{"formula": "PdSi2Zr", "sg": "R-3m", "xc": "DFT-PBEsol", "electrical resistivity at 300 K [uOhm cm]": 23.7}
{"formula": "Pb4SeSnTe4", "sg": "C2/m", "case": "+1% uniaxial strain along [001]", "xc": "DFT-r2SCAN", "average volume per atom [A^3/atom]": 33.3}
{"formula": "CaGe2Ir", "sg": "R-3m", "xc": "DFT-r2SCAN", "lowest zone-center optical phonon frequency (negative if imaginary) [cm-1]": 58.13}
{"formula": "AsB4PSb2", "sg": "R3m", "case": "-1% uniaxial strain along [11-20]", "xc": "DFT-HSE06", "lowest zone-center optical phonon frequency (negative if imaginary) [cm-1]": 83.89}
{"formula": "Na2SnF6 (sodium hexafluorostannate)", "sg": "P-31m", "xc": "PET-MAD-S 1.6 (machine-learned potential)", "G_VRH [GPa]": 25.03, "E_Hill [GPa]": 64.23, "elastic constant C11 [GPa]": 71.09, "elastic constant C12 [GPa]": 30.13, "elastic constant C13 [GPa]": 41.89, "elastic constant C33 [GPa]": 78.76}
{"formula": "ReV2", "sg": "P-3m1", "xc": "DFT (LDA)", "electronic DOS in a window of about ±0.2 eV centered on the Fermi energy [states/eV per atom]": 0.584, "⟨v_F⟩ [10⁵ m/s]": 5.473}
{"formula": "MoN4TiZr2", "sg": "P3m1", "xc": "BLYP", "net magnetization [μB/atom]": 0.00}
{"formula": "AlAs6In6Sb", "sg": "R3m", "xc": "DFT-r2SCAN", "ΔE_f [eV per atom]": -0.37}
{"formula": "Sr2Cu", "sg": "Pnnm", "case": "on the lattice of Sr2Au", "xc": "r2SCAN+D3(BJ)", "computed bandgap [eV]": 0.00}
{"formula": "N2STi2", "sg": "I4/mmm", "xc": "r2SCAN+SOC", "average volume per atom [A^3/atom]": 16.6}
{"formula": "HfSn2Se5Te", "sg": "Cm", "case": "on the lattice of HfPt2Se5Te", "xc": "optB86b-vdW", "electronic DOS in a window of about ±0.2 eV centered on the Fermi energy [states/eV per atom]": 0.153}
{"formula": "CdHgS3Zn", "sg": "Pmm2", "xc": "PET-OMat-S (machine-learned potential)", "remark": "without LO-TO splitting", "highest optical phonon frequency at Γ [cm-1]": 297}
{"formula": "CaSrSb", "sg": "I4/mmm", "xc": "PET-OMAD-S (machine-learned potential)", "ΔE_f [eV per atom]": -0.83}
{"formula": "Cs2Se4TaTl", "sg": "I-42m", "xc": "r2SCAN+D3(BJ)-ATM", "lowest zone-center optical phonon frequency (negative if imaginary) [cm-1]": 29.33, "one-third of the trace of the high-frequency dielectric tensor": 4.544, "long-wavelength index of refraction (isotropic average)": 2.132, "birefringence Δn (n_e − n_o)": 0.359}
{"formula": "SbAsO4", "sg": "I41/a", "xc": "rev-vdW-DF2", "ΔE_f [eV per atom]": -1.35}
{"formula": "AlIn6N6Sb", "sg": "R3m", "xc": "MACE-MPA-0 (machine-learned potential)", "G_VRH [GPa]": 24.25, "E_Hill [GPa]": 63.52, "elastic constant C11 [GPa]": 132.8, "elastic constant C12 [GPa]": 62.70, "elastic constant C13 [GPa]": 17.86, "elastic constant C33 [GPa]": 76.02}
{"formula": "VO (vanadium monoxide)", "sg": "P4/nmm", "case": "+2.25% shear strain between [100] and [001]", "xc": "DFT-r2SCAN", "electronic DOS in a window of about ±0.2 eV centered on the Fermi energy [states/eV per atom]": 0.622, "⟨v_F⟩ [10⁵ m/s]": 3.730, "energy difference ΔE with respect to the unstrained lattice [meV per atom]": -2.078, "τ_shear [GPa]": -2.256}
{"formula": "MgBe2Se3", "sg": "Cc", "xc": "DFT-HSE06", "computed E_g^dir [eV]": 3.887}
{"formula": "BClMg2N2", "sg": "C2/c", "case": "on the lattice of Mg2BN2Br", "xc": "DFT-r2SCAN", "remark": "without LO-TO splitting", "highest optical phonon frequency at Γ [cm-1]": 1730}
{"formula": "AgCoZnGa", "sg": "F-43m", "xc": "DFT-r2SCAN", "electronic DOS in a window of about ±0.2 eV centered on the Fermi energy [states/eV per atom]": 0.249, "⟨v_F⟩ [10⁵ m/s]": 8.909, "spin polarization near the Fermi level [%]": -8.09, "maximum site-projected spin moment [μ_B]": 1.619}
{"formula": "AtO2Sb", "sg": "Cmcm", "case": "+1% biaxial strain in the (001) plane", "xc": "rVV10", "average volume per atom [A^3/atom]": 22.0}
{"formula": "AgKPRb", "sg": "P21/m", "xc": "DFT-HSE06", "ΔE_f [eV per atom]": -0.36}
{"formula": "Ag2HgS4Si", "sg": "I-42m", "xc": "vdW-DF-C09", "ΔE_f [eV per atom]": -0.45}
{"formula": "CrB-type GeY", "case": "+1.6% biaxial strain in the (001) plane", "xc": "rSCAN", "electronic DOS in a window of about ±0.2 eV centered on the Fermi energy [states/eV per atom]": 0.447, "⟨v_F⟩ [10⁵ m/s]": 5.039, "energy difference ΔE with respect to the unstrained lattice [meV per atom]": 6.402, "average in-plane stress (tensile positive) [GPa]": 2.763}
{"formula": "CSi4", "sg": "I-4m2", "xc": "DFT-PBEsol", "average volume per atom [A^3/atom]": 15.6}
{"formula": "Al4Ru5W", "sg": "P4/mmm", "xc": "LAK", "electronic DOS in a window of about ±0.2 eV centered on the Fermi energy [states/eV per atom]": 0.676}
{"formula": "Sc4Si3", "sg": "I-43d", "xc": "PET-OMat-S (machine-learned potential)", "G_VRH [GPa]": 47.89, "E_Hill [GPa]": 120.7, "elastic constant C11 [GPa]": 178.5, "elastic constant C12 [GPa]": 36.85, "elastic constant C44 [GPa]": 36.67, "highest phonon frequency at q = 0 for the cell used in the calculation [cm-1]": 321.7}
{"formula": "Al6As5Sb", "sg": "P3m1", "xc": "LAK", "harmonic mean of the directional hole effective masses [m₀]": 0.301}
{"formula": "CaGaSrZn", "sg": "F-43m", "xc": "HSEsol", "Poisson's ratio from the Hill-averaged bulk and shear moduli": 0.232, "longitudinal wave speed c_L in a polycrystal [km s⁻¹]": 3.987, "polycrystalline transverse sound velocity [km s⁻¹]": 2.355, "θ_D^el [K]": 261.0}
{"formula": "La2Ag3NiAl2", "sg": "P3m1", "xc": "DFT-PBEsol", "electrical resistivity at 300 K [uOhm cm]": 43.4}
{"formula": "Cu2AlInW4O16", "sg": "C2", "xc": "DFT-PBEsol", "remark": "doubtful", "one-third of the trace of the high-frequency dielectric tensor": 8.477, "long-wavelength index of refraction (isotropic average)": 2.912}
{"formula": "HfZrO4 (HZO)", "sg": "Pmn21", "case": "-3% uniaxial strain along [100]", "xc": "DFT-PBEsol", "ε_s": 25.2, "experiment": "Hf0.5Zr0.5O2 (alloy, mixed orthorhombic/tetragonal): static permittivity 61 (298 K, 10 nm ALD film, oxygen-deficient (0.1 s ozone dose), 1 kHz, zero bias, small-signal capacitance)"}